First-principles data

WC predicts that B2 cobalt monosilicide has a near-Fermi-level density of states (DOS, window half-width ≈ 0.2 eV) of 0.893 states/eV per atom, a mean Fermi speed of 2.557 10⁵ m/s, a spin polarisation of the electronic states near the Fermi level of -56.86 % and a maximum local spin moment of 0.521 μ_B.

DFT-PBEsol gives SrMoF6 (I4/m) a near-Fermi-level density of states (DOS, window half-width ≈ 0.2 eV) of 0.960 states/eV per atom, a spin polarisation of the electronic states near the Fermi level of 100 %, a modulus of rigidity (Hill average) of 17.73 GPa, a VRH Young's modulus of 46.11 GPa, an elastic stiffness constant C11 of 52.68 GPa and an elastic stiffness constant C12 of 42.24 GPa.

DFT-r2SCAN gives Pt2Mo-type MoNi₂ (Immm, No. 71) a near-Fermi-level density of states (DOS, window half-width ≈ 0.2 eV) of 0.680 states/eV per atom, a mean Fermi speed of 4.019 10⁵ m/s, a modulus of rigidity (Hill average) of 100.0 GPa, a VRH Young's modulus of 265.3 GPa, a Poisson's ratio ν_H in the Hill approximation of 0.326 and a polycrystalline longitudinal elastic wave velocity v_l of 6.288 km s⁻¹.

DFT-r2SCAN gives YNiIn (P6̄2m, No. 189) a near-Fermi-level density of states (DOS, window half-width ≈ 0.2 eV) of 0.755 states/eV per atom.

DFT-r2SCAN predicts that RhNiAg₄ (Pmmm, No. 47) (lattice parameters set to RhPdAg₄ values) has a near-Fermi-level density of states (DOS, window half-width ≈ 0.2 eV) of 0.690 states/eV per atom and a maximum local spin moment of 0.759 μ_B.

rSCAN gives SrTiPt₂Sn (I4̄m2, No. 119) a near-Fermi-level density of states (DOS, window half-width ≈ 0.2 eV) of 0.707 states/eV per atom.

GAM predicts that Pb₃GeSn₂ (P3m1, No. 156) has a near-Fermi-level density of states (DOS, window half-width ≈ 0.2 eV) of 0.279 states/eV per atom.

DFT-r2SCAN predicts that MgScZr₂ (P4mm, No. 99) has a near-Fermi-level density of states (DOS, window half-width ≈ 0.2 eV) of 1.170 states/eV per atom, a mean Fermi speed of 1.990 10⁵ m/s, a Drude plasma energy ħω_p averaged over directions of 2.850 eV, a Drude ħω_p (ab-plane component) of 3.226 eV, a free-carrier plasma energy in the c direction of 1.886 eV and a directionally averaged resistivity–mean free path product of 17.23 10⁻¹⁶ Ω m².

MS2 gives B2 RhMn (lattice parameters set to RhGa values) a near-Fermi-level density of states (DOS, window half-width ≈ 0.2 eV) of 0.653 states/eV per atom, a mean Fermi speed of 4.599 10⁵ m/s, a spin polarisation of the electronic states near the Fermi level of 80.43 % and a maximum local spin moment of 3.478 μ_B. As measured, unstrained RhMn (tetragonal CuAu (L1_0) type, P4/mmm) has an ordered moment of 2.3 μB (for Mn, 77 K, neutron diffraction).

optB88-vdW predicts that breithauptite (nickel monoantimonide) (P6₃/mmc, No. 194) has a near-Fermi-level density of states (DOS, window half-width ≈ 0.2 eV) of 0.569 states/eV per atom and a mean Fermi speed of 6.281 10⁵ m/s.

WC gives ZrNi₆Al (P4/mmm, No. 123) a near-Fermi-level density of states (DOS, window half-width ≈ 0.2 eV) of 0.732 states/eV per atom.

AM05 predicts that Ni2ZrGe2 (I4/mmm) has a near-Fermi-level density of states (DOS, window half-width ≈ 0.2 eV) of 0.640 states/eV per atom.